Calculated properties

free-standing 6-cation-layer film of hexagonal P-3m1 La2O3 with (01-11) faces, Miller-indexed on a 3.9 × 3.9 × 6.1 Å cell, 2×1 surface supercell, 1 × (1 O → 2 Cl) on each face per 55 Å² cell by one-shot HSE06 on r2SCAN+rVV10 orbitals and geometries (remark: not checked against measurements; the k-mesh can miss a band edge) => ionisation energy I (mean of top and bottom faces) 8.04 eV, electron affinity averaged over both surfaces 2.61 eV, theoretical bandgap energy (counting any surface states) 5.43 eV
freestanding ZrO2 membrane with (111) faces and 5 cation layers, derived from the cubic Fm-3m polymorph, HF adsorbed on both faces, 1 per 45 Å² on each by one-shot HSE06 on r2SCAN+rVV10 orbitals and geometries (remark: not checked against measurements; the film left that phase as it relaxed, and what it became depends on the search; sensitive to the arrangement of H; the k-mesh can miss a band edge) => ionisation energy I (mean of top and bottom faces) 8.26 eV, electron affinity averaged over both surfaces 2.46 eV, theoretical bandgap energy (counting any surface states) 5.81 eV
T-phase (P42/nmc) Hf0.5Zr0.5O2 (001) film with 8 layers of metal ions and vacuum on both sides, 2 H2O adsorbed on each side of the slab per 26 Å² cell, Hf and Zr on alternating planes, indexed to a 3.6 × 3.6 × 5.2 Å bulk cell by one-shot HSE06 on r2SCAN+rVV10 orbitals and geometries (remark: not checked against measurements; it may have no barrier to the lower form; sensitive to the arrangement of H; only metastable; the k-mesh can miss a band edge) => IE (higher-E_vac face) 6.71 eV, ionisation energy I measured to the lower of the slab's two vacuum levels 5.88 eV, E_vac − E_CBM at the surface with the higher vacuum level 1.30 eV, electron affinity of the surface with the lower vacuum level 0.47 eV, theoretical bandgap energy (counting any surface states) 5.42 eV
T-phase (P42/nmc) HfO2 (110) film with 8 layers of metal ions and vacuum on both sides, lattice allowed to relax in the film plane, areas evaluated as cut, nothing adsorbed, axes of the 3.6 × 3.6 × 5.2 Å cell by r2SCAN+rVV10 (remark: not checked against measurements; the k-mesh can miss a band edge) => IE (higher-E_vac face) 7.74 eV, ionisation energy I measured to the lower of the slab's two vacuum levels 7.66 eV, E_vac − E_CBM at the surface with the higher vacuum level 3.58 eV, electron affinity of the surface with the lower vacuum level 3.50 eV